{"formula": "Zr_1 on Ru(101̄0)", "xc": "PBEsol", "remark": "the same calculation in r2SCAN+rVV10 missed its lab check on barriers", "hopping diffusion barrier E_hop along the lowest-barrier direction [eV]": 0.058, "adatom migration barrier for hopping in the second most favourable direction [eV]": 1.222}
{"formula": "clean InN(11-20)", "case": "reaction H2O(g) → OH* + H* (dissociative adsorption; OH goes to the In atom and H to the N atom) at two bonded surface atoms (bare In and bare N), 1.40 nm² cell", "xc": "r²SCAN+rVV10", "ΔE_ZPE of the intrinsic activation barrier (adsorbed state → TS) [eV]": -0.13, "ΔZPE of the transition state relative to the separated reactants [eV]": -0.03, "ZPE(adsorbed state before reaction) − ZPE(separated reactants) [eV]": 0.10, "zero-point vibrational energy (ZPVE) correction to the reaction energy of the product relative to the separated reactants [eV]": 0.08}
{"formula": "hydroxylated m-ZrO₂(1̄11) at a bridging OH coverage of 4.5 nm⁻²", "case": "Hf atom (in C10H10ClHf; bonded to Cl and 10 C, and to O of the surface) of reacted HfCp2Cl2 (split into C10H10ClHf (on O) and Cl (on Zr)), adsorbed at a surface density of 0.75 × 10¹⁴ per cm²", "xc": "r²SCAN ΔSCF on r²SCAN+rVV10 geometries", "remark": "not checked against measurements; other products may be lower; less sure for a transition metal in a compound", "core-level Hf 4f7/2 binding-energy shift (relative to Hf bonded to 2 Cl and 10 C in gaseous HfCp2Cl2) [eV]": -0.64, "initial-state part of the Hf 4f7/2 shift (relative to Hf bonded to 2 Cl and 10 C in gaseous HfCp2Cl2) [eV]": 0.17, "final-state (screening) part of the Hf 4f7/2 shift (relative to Hf bonded to 2 Cl and 10 C in gaseous HfCp2Cl2) [eV]": -0.81}
{"formula": "anti-aligned PtS₂-on-HfS₂ bilayer under in-plane interlayer translation from the AbC AcB to the AbC BaC registry", "case": "sites labeled bottom to top, uppercase for anions and lowercase for cations, strained to the same lattice parameter", "xc": "optB86b-vdW", "remark": "not checked against measurements; this method probably binds layers somewhat too strongly", "interlayer binding energy density in AbC AcB stacking [meV Å⁻²]": 21.93, "barrier height for sliding out of AbC AcB stacking [meV per unit cell]": 20.03, "sliding barrier per unit area out of AbC AcB stacking [meV Å⁻²]": 1.808, "barrier height for sliding out of AbC BaC stacking [meV per unit cell]": 10.34}
{"formula": "bare NiAl(110)", "case": "ordered monolayer of the carboxylic acid C9H18O2 (R-COOH → RCOO* + ½ H2, R = octyl), 3.46 molecules per nm², 2 per cell", "xc": "rev-vdW-DF2", "remark": "this kind of calculation missed its lab check", "film thickness from the topmost atom of the uncoated substrate to the topmost atom of the monolayer, ignoring hydrogen [Å]": 9.1}
{"formula": "W (tungsten)", "sg": "No. 229", "case": "[011̄] step (for a miscut toward (111)) on the (211) surface, vicinal model: unreconstructed (855), single-height steps, terrace width = 11.8 Å", "xc": "RPBE on rescaled PBEsol geometries", "remark": "the same calculation in r2SCAN+rVV10 missed its lab check; not converged with the slab's thickness or the k-mesh; depends on the convention for the terraces' area, here their perpendicular projection", "step energy per repeat unit along the edge [meV]": 405, "step formation energy β per unit length [meV/Å]": 89.6}
{"formula": "amorphous multicomponent oxide with In, Ga and Zn cations in a mole ratio of 1:1:2", "case": "Zn atom (bonded to 5 O; 3.84 Å from the defect) at an O vacancy (charge +2; the missing O was bonded to 2 Ga and 1 Zn; nearest metals Zn at 2.6 Å, Ga at 2.9 Å, Ga at 3.0 Å, Zn at 3.1 Å and Zn at 3.2 Å)", "xc": "LAK on r²SCAN geometries", "remark": "such values missed their lab check; a learned potential made the glass; includes a lasting rearrangement of the glass", "QCC C_Q for Zn-67 [MHz]": 30.3}
{"formula": "CH₃CHCH₂N(CH₃)CH₃* → CH₃CHCH₂* + N(CH₃)₂* on Al-terminated Ni₂Al₃(101̄1)", "xc": "r²SCAN+rVV10//rev-vdW-DF2", "remark": "the same calculation in rev-vdW-DF2 missed its lab check", "activation energy from the adsorbed reactant [eV]": 1.29}
{"formula": "freestanding Hf₀.₅Zr₀.₅O₂ membrane with (111) faces and 6 cation layers, derived from the polar oIII polymorph (Pca2_1)", "case": "polar axis c, Hf and Zr in alternate planes, with 1 × (OH⁻ added on the positive face and H⁺ added on the negative face), doped with 1 La for Hf and 1 interstitial H per 45 Å² cell, dopants in the outermost cation layer at the polarization's positive face", "xc": "PBEsol on r²SCAN+rVV10 geometries", "remark": "not checked against measurements", "energy to dissolve hexagonal La₂O₃ along with H₂O in the host and precipitate monoclinic HfO₂ [eV per La]": -2.113}
{"formula": "N on O's site near the interface of amorphous Al2O3 on amorphous InGaZn4O7", "case": "2.2 Å into the amorphous InGaZn4O7 from interface 1, at a site bonded to 4 Zn", "xc": "HSE06", "remark": "one site in one model; includes a wider rearrangement of the stack; this method missed its lab check", "thermodynamic charge-state transition energy (+4/0) measured from the valence band top of amorphous Al₂O₃ [eV]": 1.23, "separation between the amorphous Al₂O₃ conduction-band edge and the +4/0 trap level, EC − Et [eV]": 4.21}
{"formula": "4H-silicon carbide", "case": "Y atom occupying a Si lattice site, quasi-cubic Si site, spin moment 1 μB in charge state 0 and 0 μB in charge state -1", "xc": "HSE06", "trap level Et − Ev (0/1-) [eV]": 0.78, "trap depth Ec − Et (0/1-) [eV]": 2.36}
{"formula": "Si₃H₈* → SiH₃SiH₂SiH₂* + H* step on PtSi(011) with Si termination, axes b < a < c, and 5.1 F per nm² preadsorbed", "case": "slab area 1.58 × 10⁻¹⁴ cm² per cell", "xc": "rev-vdW-DF2", "remark": "not checked against measurements; it may split as it lands", "ΔE of reaction with adsorbates at infinite separation [eV]": 0.03}
{"formula": "SiCl₄ on the Si-terminated RhSi(011) surface (MnP type, axes b < a < c) with a precoverage of 12.6 Si per nm²", "case": "slab area 1.58 × 10⁻¹⁴ cm² per cell", "xc": "optB88-vdW//rev-vdW-DF2", "remark": "the same calculation in rev-vdW-DF2 missed its lab check on clean surfaces; the search may have missed a lower arrangement of the layer", "E_ads (negative if bound) [eV]": -0.57, "weakening of adsorption relative to the clean surface (positive if weaker) [eV]": -0.01}
{"formula": "MFM capacitor at V = 0 (film: Pca21 ZrO₂ (001), both electrodes: HfN (111) with N termination)", "case": "8 cation planes thick, rock-salt HfN strained to fit the film, abrupt single-domain model, polarization counted from cubic fluorite, at the interface that the polarization points away from", "xc": "r²SCAN+rVV10", "remark": "not checked against measurements; an electrode reconstructed", "interlayer spacing between the last cation layer of the film and the first electrode layer [Å]": 3.94, "Δz_buckling (first electrode layer) [Å]": 0.37, "electrode Bader charge (half nearest the interface) [e/nm²]": 2.50, "avg. Bader charge, outermost film O [e]": -1.31, "max. height of film O above the film's terminating cation layer [Å]": 1.27}
{"formula": "wurtzite aluminum nitride", "case": "Hf atom occupying an Al lattice site adjacent to an Al-site vacancy, charge 0, spin 1, about Cs symmetry, nucleus: Al with 4 N at 1.87 to 1.89 Å, 1.89 Å from the atom with the most spin, mean of 2 alike", "xc": "DD-PBE0 on HSE06 geometries", "quadrupole coupling constant CQ(²⁷Al) [MHz]": 4.07, "spin density integrated over the atom's Voronoi cell [electrons]": 0.003}
{"formula": "interstitial H near the amorphous Al₂O₃/β-Ga₂O₃(2̄01) interface", "case": "4.2 Å into the amorphous Al2O3 from interface 2, bonded to 1 O at charge +1, bonded to 2 Al at charge -1, Fermi level at the VBM of β-Ga2O3, against H2 molecules", "xc": "r²SCAN", "remark": "one site in one model; its depth differs with its charge; not checked against measurements", "defect formation energy in charge state -1 [eV]": 4.94}